Simulation summary

DFT (PBEsol) gives Au substituting for Co in CoPd$_2$Al$_3$ (space group P4/mmm) (1 in 4) a density of states within about 0.4 eV of the Fermi level of 0.411 states/eV per atom, a spin polarisation near the Fermi level of -5.55 % and a largest spin moment on one atom of 0.548 μB.
r2SCAN meta-GGA predicts that SrCa$_5$Pt$_3$Li$_3$ (space group Cm) has a density of 4.347 g/cm³, a mean distance to the nearest neighbour of 2.765 Å, a lattice constant a of 7.412 Å, a lattice constant b of 12.82 Å, a lattice constant c of 7.608 Å and a β of the conventional cell of 109.1 °.
HSE06 hybrid DFT gives Cd substituting for Al in YAlGeO$_5$ (space group Pbam) (1 in 4) (remark: doubtful: a hybrid seldom loses a moment, so this one has probably kept a false state from its start) a calculated widest gap near the Fermi level of 4.311 eV, a calculated gap between filled and empty levels of 0.000 eV, a net spin moment of the cell of 0.000 μB and a largest spin moment on one atom of 0.000 μB.
HSE06 hybrid DFT gives the (001) Sb$_3$Te$_2$Se$_2$ surface (space group C2/m) (14.3 Å film) a calculated band gap of 0.00 eV.
r2SCAN meta-GGA predicts that LuCuAs2 (space group P4/nmm) has a lattice constant a of 3.830 Å, a lattice constant c of 9.748 Å, a density of 9.019 g/cm³, a mean distance to the nearest neighbour of 2.644 Å and a shortest distance between two atoms of 2.492 Å.
HSE06 hybrid DFT predicts that Zn substituting for Al in CaCuAl (space group P31m) (1 in 9) (remark: doubtful: it includes the strain energy of another functional's geometry) has a substitution energy of 0.30 eV.
PET-OMAD-S (machine-learned potential) predicts that Sr$_2$PdAg (space group P4/mmm) has a formation energy of -0.37 eV per atom.
MACE-MPA-0 (machine-learned potential) gives Ba$_3$AlInO$_6$ (space group Cmcm) a volume of 16.5 Å³ per atom.
HSE06+D3(BJ) gives Ga substituting for Sn in SnH2F2 (space group P21) (1 in 6) (remark: doubtful: it includes the strain energy of another functional's geometry) a substitution energy of 1.00 eV.
HSE06 hybrid DFT predicts that Ba2N6BrCl (space group Pm) has a mean distance from Cl to its 16 nearest neighbours of 3.516 Å and a mean distance from Br to its 16 nearest neighbours of 3.519 Å.
DFT (PBEsol) gives NiAu$_2$Sb$_6$ (space group P-31m) a lowest optical phonon at the zone centre (negative if imaginary) of 52.48 cm⁻¹.
DFT (PBEsol) predicts that the (100) BaAu$_3$Si surface (space group I4mm) (7.0 Å film) has a work function of 3.58 eV.
HISS gives the (010) CdZnS$_2$ surface (space group Pna2$_1$) (11.9 Å film) a calculated smallest direct gap of 3.545 eV.
DFT (PBEsol) gives In substituting for Zn in BaZn$_2$O$_3$ (space group Immm) (25% In) a calculated widest gap near the Fermi level of 0.949 eV and a calculated gap between filled and empty levels of 0.000 eV.
PET-OMat-S (machine-learned potential) predicts that Ir3Fe3Ni (space group Cmcm) (remark: not the ground state) has a volume of 12.8 Å³ per atom.
SOGGA gives a 2D slab of TaSn$_2$PtSe$_8$ (space group Pm) (2 layers) a density of states within about 0.2 eV of the Fermi level of 0.235 states/eV per atom.
HSE06 hybrid DFT gives the (100) MnPdP surface (space group P4/nmm) (7.3 Å film) a spin polarisation near the Fermi level of 2.09 % and a largest spin moment on one atom of 4.117 μB.
HISS predicts that the (11-20) RuRhCoAl surface (space group P3m1) (6.8 Å film) has a magnetic moment of 1.16 μB per atom.
PET-OMAD-S (machine-learned potential) gives S substituting for N (4-fold site) in LaTaN$_2$O (space group Fmm2) (1 in 12) a substitution energy of -0.14 eV.
HSE06 hybrid DFT predicts that the (010) InGa$_4$NAs$_4$ surface (space group Cm) (7.8 Å film) has a calculated band gap of 1.77 eV.
optB88-vdW predicts that neutral Ir on the Mn site in Mg$_2$MnIr$_5$B$_2$ (space group P4/mbm) (40-atom cell, from the pure elements) (remark: not the ground state; doubtful: it includes the strain energy of another functional's geometry) has a formation energy of 1.71 eV.
r2SCAN meta-GGA predicts that the (100) Fe$_2$Al surface (space group I4/mmm) (4.3 Å film) has a mean distance to the nearest neighbour of 2.465 Å, a distance between the film's outermost nuclei of 2.997 Å and a shortest distance between two atoms of 2.412 Å.
vdW-DF3-opt2 predicts that the (100) AuSnSb$_2$ surface (space group Cmmm) (11.8 Å film) (remark: doubtful: it includes the strain energy of another functional's geometry) has a surface energy of 0.40 J/m².
HSE06 hybrid DFT predicts that Sr replacing La (Sr(La)) in Ba₂LaO₆Ru (space group P1̄) (1 in 4) (remark: not the ground state) has a calculated widest gap near the Fermi level of 0.793 eV, a calculated gap between filled and empty levels of 0.331 eV, a net spin moment of the cell of 11 μB and a largest spin moment on one atom of 2.167 μB.